Relaxed structures from a DFT study of Be on Al's site at the threading edge (a-type) dislocation in AlN (P63mc)

They can include metastable forms and reference structures, such as a clean host or a free molecule. Learned potentials proposed many of the starting structures, and made any amorphous part.

The defect in the dipole's cell (Al339BeN340, net moment 1 μB), relaxed in r2SCAN:
680
Lattice="26.4386 0 -0.0002 1.6211 26.9622 -0.0001 0 0 9.9566" pbc="T T T"
Al 20.654 13.547 0.003
Al 17.719 13.702 -0.001
Al 19.224 16.307 0.007
Al 23.165 19.204 0.018
Al 18.105 19.257 0.016
Al 15.096 19.478 -0.001
Be 20.694 18.464 0.16
N 24.381 21.992 1.736
N 6.075 8.885 1.842
N 8.925 9.115 1.822
N 20.749 18.898 1.764
N 18.994 0.141 1.895
N 22.249 0.157 1.89
N 15.716 0.255 1.898
N 25.559 0.301 1.887
N 12.394 0.445 1.896
N 2.44 0.477 1.889
N 5.762 0.647 1.896
N 9.064 0.685 1.902
N 17.414 2.844 1.895
N 20.627 2.803 1.891
N 23.852 2.85 1.89
N 0.684 2.983 1.891
N 14.161 2.972 1.899
N 3.995 3.163 1.895
N 10.836 3.187 1.892
N 7.372 3.38 1.907
N 19.072 5.492 1.891
N 22.219 5.486 1.889
N 15.931 5.58 1.893
N 25.386 5.563 1.89
N 2.146 5.72 1.893
N 12.78 5.745 1.885
N 5.376 5.957 1.9
N 8.543 6.448 1.888
N 17.612 8.239 1.887
N 20.653 8.177 1.885
N 23.703 8.214 1.884
N 26.727 8.35 1.881
N 14.605 8.387 1.888
N 3.247 8.569 1.875
N 11.65 8.57 1.88
N 19.166 10.909 1.882
N 22.151 10.887 1.88
N 25.121 11.005 1.878
N 16.213 11.063 1.885
N 1.605 11.234 1.878
N 13.29 11.266 1.883
N 4.501 11.485 1.866
N 10.446 11.597 1.864
N 7.425 11.682 1.853
N 20.658 13.563 1.877
N 23.608 13.638 1.874
N 17.733 13.724 1.885
N 26.499 13.911 1.881
N 14.828 13.957 1.886
N 2.982 14.127 1.873
N 11.932 14.204 1.877
N 5.931 14.301 1.868
N 8.945 14.322 1.87
N 22.12 16.199 1.85
N 19.237 16.34 1.886
N 16.367 16.636 1.89
N 24.945 16.588 1.887
N 1.451 16.777 1.873
N 4.419 16.942 1.873
N 13.444 16.852 1.884
N 7.437 17.01 1.875
N 10.46 16.98 1.878
N 18 19.292 1.897
N 23.291 19.314 1.923
N 26.261 19.403 1.858
N 15.06 19.494 1.887
N 2.827 19.565 1.871
N 12.04 19.627 1.884
N 5.893 19.666 1.877
N 8.974 19.687 1.881
N 20.365 21.742 1.886
N 17.027 22.023 1.893
N 27.484 22.117 1.866
N 13.792 22.216 1.893
N 4.24 22.262 1.878
N 7.426 22.34 1.885
N 10.602 22.324 1.889
N 22.245 24.397 1.897
N 18.912 24.495 1.903
N 25.609 24.583 1.879
N 15.574 24.717 1.897
N 2.497 24.778 1.882
N 5.781 24.929 1.888
N 12.278 24.917 1.896
N 9.035 24.994 1.893
Al 21.636 20.406 2.447
Al 25.959 21.154 2.419
Al 23.968 23.696 2.445
Al 27.332 23.89 2.45
Al 19.013 1.952 2.472
Al 22.244 1.969 2.469
Al 15.765 2.056 2.476
Al 25.515 2.097 2.469
Al 12.477 2.222 2.483
Al 2.378 2.268 2.471
Al 5.719 2.457 2.471
Al 9.069 2.515 2.477
Al 17.48 4.644 2.479
Al 20.642 4.604 2.476
Al 23.819 4.65 2.475
Al 0.586 4.776 2.475
Al 14.326 4.766 2.486
Al 3.828 4.954 2.473
Al 7.164 5.21 2.469
Al 19.114 7.288 2.483
Al 22.189 7.281 2.481
Al 16.061 7.379 2.486
Al 25.259 7.358 2.481
Al 1.854 7.509 2.481
Al 13.049 7.536 2.493
Al 4.807 7.721 2.478
Al 10.05 7.818 2.493
Al 7.577 8.058 2.455
Al 17.648 10.03 2.486
Al 20.654 9.963 2.485
Al 23.669 10.002 2.483
Al 26.651 10.144 2.48
Al 14.686 10.187 2.486
Al 3.14 10.366 2.475
Al 11.749 10.398 2.476
Al 6.026 10.641 2.471
Al 8.912 10.8 2.47
Al 19.157 12.685 2.488
Al 22.151 12.661 2.485
Al 25.123 12.788 2.481
Al 16.216 12.856 2.487
Al 1.591 13.034 2.476
Al 13.302 13.075 2.479
Al 4.506 13.262 2.474
Al 7.44 13.425 2.477
Al 10.412 13.352 2.48
Al 20.645 15.315 2.494
Al 23.626 15.398 2.488
Al 17.725 15.504 2.495
Al 26.485 15.712 2.476
Al 14.839 15.761 2.483
Al 2.98 15.912 2.474
Al 11.92 15.983 2.482
Al 5.943 16.07 2.476
Al 8.942 16.092 2.478
Al 22.115 17.907 2.471
Al 19.29 18.111 2.481
Al 16.463 18.436 2.487
Al 24.839 18.402 2.469
Al 1.369 18.561 2.466
Al 13.513 18.64 2.481
Al 4.385 18.722 2.469
Al 7.438 18.79 2.473
Al 10.492 18.761 2.477
Al 18.552 21.016 2.464
Al 2.685 21.343 2.453
Al 15.345 21.265 2.47
Al 5.852 21.45 2.466
Al 12.166 21.41 2.473
Al 9.008 21.472 2.471
Al 20.542 23.557 2.462
Al 17.181 23.802 2.471
Al 4.175 24.047 2.462
Al 13.88 24.004 2.472
Al 7.42 24.131 2.468
Al 10.638 24.115 2.472
Al 22.239 26.238 2.464
Al 18.954 26.309 2.47
Al 25.556 26.389 2.455
Al 15.637 26.507 2.475
Al 2.442 26.564 2.464
Al 5.755 26.725 2.467
Al 12.305 26.719 2.473
Al 9.039 26.8 2.47
Al 11.307 4.837 2.579
N 7.529 8.026 4.317
N 6.024 10.624 4.345
N 8.905 10.778 4.325
N 7.444 13.41 4.35
N 22.117 17.858 4.326
N 25.921 21.174 4.341
N 19.014 1.969 4.382
N 22.247 1.989 4.378
N 15.763 2.08 4.385
N 25.517 2.126 4.375
N 2.376 2.296 4.38
N 12.464 2.262 4.389
N 5.72 2.484 4.389
N 9.073 2.545 4.398
N 20.643 4.613 4.378
N 17.482 4.652 4.38
N 23.817 4.662 4.377
N 0.58 4.791 4.376
N 14.318 4.781 4.382
N 11.178 4.949 4.358
N 3.815 4.966 4.38
N 7.148 5.213 4.39
N 19.115 7.285 4.375
N 22.187 7.28 4.373
N 16.065 7.369 4.376
N 25.253 7.354 4.371
N 1.836 7.495 4.366
N 13.064 7.518 4.372
N 4.771 7.693 4.359
N 10.082 7.729 4.367
N 17.641 10.016 4.373
N 20.652 9.954 4.372
N 23.672 9.991 4.37
N 26.658 10.126 4.367
N 14.68 10.168 4.374
N 3.146 10.344 4.364
N 11.742 10.366 4.373
N 22.155 12.647 4.369
N 19.147 12.668 4.371
N 16.204 12.838 4.375
N 25.141 12.765 4.367
N 1.607 13.01 4.366
N 13.287 13.05 4.374
N 4.518 13.245 4.359
N 10.398 13.331 4.357
N 20.64 15.294 4.367
N 23.645 15.37 4.366
N 17.721 15.493 4.379
N 14.828 15.738 4.376
N 26.503 15.684 4.365
N 2.992 15.898 4.363
N 11.91 15.966 4.369
N 5.95 16.06 4.36
N 8.94 16.082 4.363
N 19.308 18.107 4.355
N 16.471 18.415 4.38
N 24.86 18.353 4.356
N 1.368 18.558 4.362
N 13.515 18.629 4.377
N 4.387 18.719 4.365
N 7.439 18.789 4.368
N 10.492 18.757 4.372
N 21.748 20.531 4.378
N 18.589 21.033 4.406
N 15.356 21.273 4.391
N 2.676 21.354 4.365
N 12.17 21.418 4.382
N 5.85 21.46 4.372
N 9.009 21.481 4.377
N 20.548 23.585 4.389
N 23.983 23.704 4.353
N 17.184 23.828 4.389
N 27.326 23.92 4.367
N 13.88 24.027 4.387
N 4.174 24.069 4.374
N 7.421 24.15 4.379
N 10.638 24.133 4.382
N 18.953 26.336 4.386
N 22.246 26.254 4.382
N 25.561 26.428 4.365
N 15.633 26.537 4.387
N 2.442 26.596 4.375
N 12.302 26.747 4.389
N 5.757 26.752 4.381
N 9.04 26.824 4.386
Al 12.757 5.745 4.946
Al 5.351 5.966 4.944
Al 8.505 6.52 4.93
Al 8.907 9.066 4.94
Al 18.992 0.165 4.958
Al 22.252 0.191 4.954
Al 15.711 0.282 4.961
Al 25.568 0.343 4.955
Al 2.444 0.509 4.957
Al 12.392 0.478 4.961
Al 5.764 0.673 4.958
Al 9.062 0.706 4.959
Al 20.628 2.822 4.96
Al 17.414 2.861 4.961
Al 23.854 2.875 4.957
Al 0.685 3.011 4.956
Al 14.161 2.994 4.957
Al 3.991 3.188 4.956
Al 10.838 3.245 4.95
Al 7.366 3.403 4.955
Al 19.074 5.5 4.964
Al 22.218 5.496 4.963
Al 15.933 5.585 4.963
Al 25.382 5.574 4.959
Al 2.134 5.729 4.954
Al 17.611 8.234 4.971
Al 20.652 8.175 4.97
Al 23.702 8.211 4.968
Al 26.725 8.34 4.966
Al 14.605 8.377 4.971
Al 3.239 8.549 4.963
Al 11.638 8.541 4.964
Al 6.067 8.863 4.952
Al 19.16 10.899 4.976
Al 22.153 10.877 4.974
Al 16.203 11.049 4.974
Al 25.132 10.989 4.971
Al 1.617 11.212 4.965
Al 13.277 11.244 4.97
Al 4.511 11.466 4.962
Al 10.423 11.565 4.965
Al 7.43 11.657 4.959
Al 20.653 13.549 4.981
Al 23.621 13.616 4.978
Al 17.724 13.713 4.979
Al 14.814 13.935 4.973
Al 26.517 13.883 4.966
Al 2.998 14.107 4.965
Al 11.914 14.18 4.97
Al 5.942 14.285 4.963
Al 8.941 14.307 4.964
Al 22.121 16.179 4.991
Al 19.244 16.349 4.986
Al 24.965 16.542 4.968
Al 16.359 16.616 4.981
Al 1.46 16.761 4.966
Al 13.437 16.832 4.975
Al 4.428 16.929 4.965
Al 7.44 17.002 4.965
Al 10.457 16.968 4.969
Al 20.798 18.933 5.01
Al 23.277 19.106 4.983
Al 18.032 19.26 4.994
Al 26.244 19.388 4.974
Al 15.076 19.478 4.98
Al 2.826 19.56 4.963
Al 12.046 19.621 4.972
Al 5.894 19.665 4.964
Al 8.977 19.686 4.967
Al 20.371 21.765 4.988
Al 17.038 22.034 4.977
Al 27.491 22.137 4.958
Al 13.798 22.226 4.969
Al 4.24 22.275 4.959
Al 10.605 22.333 4.965
Al 7.427 22.35 4.962
Al 22.232 24.431 4.956
Al 18.905 24.525 4.962
Al 15.573 24.742 4.966
Al 25.643 24.66 4.954
Al 2.505 24.811 4.956
Al 12.276 24.936 4.963
Al 5.785 24.952 4.958
Al 9.036 25.012 4.961
Al 24.44 22.063 5.06
N 6.075 8.885 6.82
N 8.925 9.115 6.801
N 4.501 11.485 6.845
N 10.446 11.597 6.842
N 7.425 11.682 6.831
N 5.932 14.301 6.846
N 8.945 14.322 6.848
N 22.113 16.229 6.85
N 23.323 19.198 6.845
N 26.259 19.407 6.848
N 24.29 21.956 6.839
N 18.995 0.146 6.872
N 22.253 0.167 6.869
N 15.715 0.257 6.876
N 25.563 0.312 6.865
N 12.395 0.445 6.875
N 2.441 0.478 6.868
N 5.763 0.647 6.874
N 9.064 0.685 6.881
N 17.413 2.845 6.873
N 20.627 2.807 6.869
N 23.853 2.854 6.868
N 0.686 2.987 6.869
N 14.16 2.973 6.878
N 3.996 3.164 6.873
N 10.836 3.187 6.87
N 7.372 3.38 6.885
N 19.072 5.494 6.869
N 22.219 5.488 6.867
N 15.931 5.581 6.871
N 25.387 5.565 6.868
N 2.146 5.721 6.872
N 12.78 5.745 6.863
N 5.376 5.957 6.879
N 8.543 6.448 6.867
N 17.613 8.241 6.865
N 20.653 8.178 6.864
N 23.702 8.216 6.862
N 14.605 8.389 6.866
N 26.727 8.351 6.86
N 3.247 8.569 6.853
N 11.651 8.57 6.859
N 19.167 10.912 6.861
N 22.151 10.89 6.859
N 25.121 11.007 6.858
N 16.214 11.066 6.863
N 1.605 11.233 6.856
N 13.29 11.267 6.862
N 20.658 13.572 6.854
N 23.606 13.644 6.854
N 17.738 13.734 6.862
N 26.502 13.906 6.858
N 14.829 13.959 6.865
N 2.983 14.127 6.852
N 11.933 14.204 6.855
N 19.25 16.381 6.86
N 16.366 16.64 6.869
N 24.962 16.573 6.859
N 1.453 16.779 6.853
N 4.42 16.942 6.851
N 13.446 16.852 6.862
N 7.438 17.011 6.853
N 10.461 16.98 6.857
N 20.77 19.041 6.871
N 18.012 19.285 6.876
N 15.067 19.492 6.867
N 2.828 19.567 6.851
N 12.043 19.627 6.864
N 5.893 19.666 6.856
N 8.975 19.687 6.86
N 20.41 21.775 6.908
N 17.044 22.017 6.883
N 27.473 22.116 6.85
N 13.797 22.214 6.874
N 4.236 22.261 6.859
N 7.425 22.339 6.864
N 10.604 22.323 6.868
N 22.251 24.416 6.869
N 18.914 24.503 6.88
N 25.625 24.62 6.855
N 15.577 24.715 6.876
N 2.498 24.78 6.861
N 5.781 24.929 6.866
N 12.279 24.916 6.875
N 9.035 24.994 6.872
Al 22.245 1.974 7.449
Al 25.518 2.103 7.449
Al 2.379 2.269 7.45
Al 5.719 2.457 7.45
Al 7.164 5.21 7.448
Al 7.577 8.058 7.433
Al 6.026 10.641 7.449
Al 8.912 10.8 7.449
Al 1.367 18.566 7.449
Al 4.384 18.723 7.449
Al 21.939 20.547 7.421
Al 18.608 21.009 7.449
Al 25.905 21.168 7.43
Al 2.674 21.344 7.44
Al 5.849 21.45 7.446
Al 23.986 23.687 7.423
Al 27.325 23.895 7.433
Al 4.174 24.047 7.442
Al 7.42 24.131 7.447
Al 22.245 26.245 7.442
Al 18.955 26.313 7.45
Al 25.562 26.4 7.446
Al 2.441 26.566 7.444
Al 5.754 26.725 7.446
Al 9.039 26.8 7.448
Al 19.013 1.955 7.451
Al 15.765 2.058 7.455
Al 12.477 2.222 7.461
Al 9.069 2.514 7.455
Al 17.48 4.645 7.458
Al 20.642 4.606 7.455
Al 23.819 4.652 7.454
Al 0.587 4.778 7.454
Al 14.326 4.767 7.464
Al 3.828 4.955 7.452
Al 19.114 7.289 7.461
Al 22.189 7.283 7.459
Al 16.061 7.38 7.464
Al 25.259 7.359 7.459
Al 1.854 7.51 7.46
Al 13.049 7.537 7.472
Al 4.807 7.721 7.456
Al 10.05 7.818 7.471
Al 17.649 10.032 7.464
Al 20.654 9.966 7.463
Al 23.668 10.004 7.461
Al 26.65 10.145 7.459
Al 14.687 10.189 7.463
Al 3.141 10.366 7.453
Al 11.749 10.398 7.454
Al 19.159 12.69 7.466
Al 22.15 12.666 7.464
Al 25.122 12.792 7.461
Al 16.22 12.861 7.464
Al 1.592 13.032 7.455
Al 13.303 13.076 7.458
Al 4.506 13.262 7.453
Al 7.44 13.426 7.455
Al 10.413 13.352 7.458
Al 20.642 15.327 7.471
Al 23.625 15.411 7.463
Al 17.736 15.521 7.464
Al 26.49 15.705 7.457
Al 14.841 15.762 7.464
Al 2.981 15.913 7.453
Al 11.921 15.983 7.46
Al 5.944 16.07 7.454
Al 8.943 16.092 7.457
Al 22.089 17.947 7.495
Al 19.329 18.147 7.517
Al 16.476 18.438 7.474
Al 24.846 18.379 7.467
Al 13.518 18.64 7.461
Al 7.438 18.79 7.452
Al 10.494 18.761 7.456
Al 15.356 21.263 7.452
Al 12.169 21.409 7.452
Al 9.008 21.472 7.45
Al 20.556 23.58 7.451
Al 17.189 23.8 7.451
Al 13.883 24.003 7.451
Al 10.639 24.115 7.45
Al 15.638 26.506 7.453
Al 12.306 26.718 7.451
Al 11.307 4.837 7.557
N 11.178 4.948 9.336
N 25.253 7.354 9.349
N 1.835 7.496 9.345
N 4.771 7.693 9.337
N 10.082 7.729 9.346
N 7.528 8.026 9.295
N 23.672 9.992 9.348
N 26.657 10.129 9.346
N 3.145 10.345 9.343
N 6.024 10.624 9.323
N 8.904 10.779 9.303
N 22.155 12.647 9.347
N 19.147 12.666 9.35
N 25.136 12.773 9.345
N 1.603 13.013 9.346
N 4.516 13.247 9.337
N 10.398 13.332 9.335
N 7.443 13.411 9.328
N 20.639 15.288 9.342
N 23.632 15.39 9.338
N 17.706 15.474 9.347
N 26.49 15.69 9.349
N 2.985 15.9 9.342
N 11.911 15.967 9.347
N 5.947 16.061 9.339
N 8.939 16.083 9.341
N 1.344 18.56 9.343
N 4.377 18.721 9.345
N 7.437 18.789 9.347
N 22.38 20.912 9.332
N 25.861 21.176 9.33
N 2.655 21.355 9.348
N 23.966 23.726 9.336
N 27.316 23.916 9.347
N 19.012 1.971 9.361
N 22.248 1.988 9.358
N 15.763 2.079 9.364
N 25.516 2.121 9.356
N 2.376 2.294 9.359
N 12.465 2.261 9.367
N 5.72 2.483 9.368
N 9.073 2.545 9.376
N 20.643 4.613 9.357
N 17.481 4.652 9.359
N 23.818 4.662 9.355
N 0.58 4.789 9.355
N 14.318 4.781 9.361
N 3.815 4.966 9.358
N 7.148 5.213 9.368
N 19.115 7.284 9.353
N 22.187 7.28 9.352
N 16.065 7.369 9.354
N 13.064 7.518 9.35
N 17.641 10.015 9.351
N 20.652 9.954 9.35
N 14.678 10.167 9.351
N 11.742 10.366 9.351
N 16.2 12.831 9.351
N 13.287 13.051 9.353
N 14.83 15.741 9.356
N 22.02 17.937 9.357
N 19.328 18.053 9.377
N 16.5 18.425 9.365
N 24.787 18.364 9.36
N 13.525 18.63 9.356
N 10.495 18.758 9.351
N 18.65 21.028 9.376
N 15.37 21.274 9.369
N 12.174 21.418 9.361
N 5.844 21.46 9.351
N 9.009 21.48 9.355
N 20.56 23.596 9.378
N 17.192 23.826 9.368
N 13.882 24.026 9.365
N 4.17 24.068 9.353
N 7.42 24.149 9.357
N 10.638 24.132 9.36
N 18.954 26.334 9.366
N 22.243 26.266 9.362
N 25.558 26.412 9.358
N 15.635 26.535 9.365
N 2.44 26.592 9.354
N 12.303 26.746 9.367
N 5.756 26.751 9.36
N 9.04 26.823 9.364
Al 24.069 21.894 9.783
Al 18.991 0.167 9.935
Al 22.254 0.187 9.93
Al 15.712 0.28 9.939
Al 25.562 0.331 9.931
Al 2.441 0.506 9.935
Al 12.393 0.476 9.939
Al 5.763 0.672 9.936
Al 9.062 0.705 9.937
Al 20.629 2.821 9.938
Al 17.414 2.861 9.939
Al 23.855 2.873 9.935
Al 0.684 3.008 9.935
Al 14.161 2.994 9.935
Al 3.99 3.187 9.934
Al 10.838 3.245 9.928
Al 7.366 3.403 9.933
Al 19.074 5.499 9.943
Al 22.219 5.496 9.941
Al 15.933 5.585 9.941
Al 25.382 5.574 9.937
Al 2.134 5.728 9.932
Al 12.756 5.744 9.924
Al 5.351 5.966 9.922
Al 8.505 6.52 9.908
Al 17.611 8.233 9.949
Al 20.653 8.174 9.948
Al 23.702 8.211 9.946
Al 26.724 8.342 9.944
Al 14.605 8.377 9.949
Al 3.238 8.55 9.942
Al 11.638 8.541 9.942
Al 6.067 8.863 9.93
Al 8.907 9.066 9.918
Al 25.129 10.994 9.948
Al 1.615 11.214 9.943
Al 13.277 11.244 9.947
Al 4.511 11.467 9.94
Al 10.423 11.566 9.943
Al 7.43 11.658 9.938
Al 26.513 13.888 9.945
Al 2.995 14.109 9.943
Al 11.914 14.181 9.948
Al 5.941 14.285 9.942
Al 8.94 14.307 9.942
Al 22.11 16.209 9.947
Al 24.948 16.562 9.948
Al 1.45 16.765 9.943
Al 4.423 16.931 9.943
Al 7.438 17.002 9.944
Al 10.457 16.969 9.947
Al 26.199 19.4 9.93
Al 2.808 19.562 9.939
Al 12.052 19.621 9.95
Al 5.889 19.665 9.941
Al 8.976 19.686 9.945
Al 20.467 21.75 9.926
Al 17.066 22.026 9.939
Al 27.431 22.125 9.918
Al 13.805 22.224 9.946
Al 4.227 22.273 9.934
Al 7.425 22.349 9.939
Al 10.606 22.332 9.943
Al 22.244 24.441 9.923
Al 18.912 24.519 9.941
Al 25.605 24.608 9.918
Al 15.577 24.738 9.943
Al 2.494 24.802 9.93
Al 5.782 24.95 9.936
Al 12.277 24.934 9.941
Al 9.036 25.011 9.939
Al 19.16 10.897 9.954
Al 22.154 10.878 9.952
Al 16.201 11.045 9.952
Al 23.614 13.629 9.953
Al 14.815 13.936 9.95
Al 16.366 16.621 9.954
Al 13.439 16.834 9.953
